First-principles data

PW91 run on Ag1 Al3 Pt1 Rh1 (space group No. 99) (remark: doubtful: it includes the strain energy of another functional's geometry) finished: E_form = -0.68 eV atom⁻¹
DFT-HSE06 run on Cs3 I4 Na1 (space group No. 221) finished: calculated bandgap energy = 4.19 eV
PBEsol+D3(BJ) run on β-trilithium antimonide, (001) in-plane biaxial strain of +0.8% finished: orientationally averaged effective hole mass (harmonic average) = 0.264 m₀, energy relative to the unstrained structure = 0.433 meV per atom, mean in-plane normal stress in the tension-positive convention = 0.505 GPa
PBE+SOC run on Al1 In1 P2 (space group No. 156), (0001) in-plane biaxial strain of +0.8% (remark: doubtful) finished: effective mass of electrons = 0.37 m₀
optB88-vdW run on N1 Si1 Ti1 (space group No. 109) finished: density of electronic states g(E) within roughly 0.2 eV on either side of the Fermi level = 0.773 states/eV per atom
DFT-PBE run on Hf1 N4 Ti3 (space group No. 123) finished: density of electronic states g(E) within roughly 0.2 eV on either side of the Fermi level = 0.408 states/eV per atom
DFT-PBE run on LiF (space group Fm-3m), at 5 GPa finished: incompressibility = 88 GPa [experiment: LiF (Fm-3m) at ambient pressure: bulk modulus = 69.8 GPa (298 K, adiabatic)]
DFT-PBEsol run on beryllium (Be) (space group No. 194) finished: phonon-limited resistivity along the c axis at 300 K = 4.238 μΩ·cm, electron-phonon coupling parameter = 0.166 [experiment: resistivity = 4.3 μΩ cm (hexagonal, single crystal, along c, 298 K), electron–phonon coupling constant = 0.24 (recommended thermodynamic lambda)]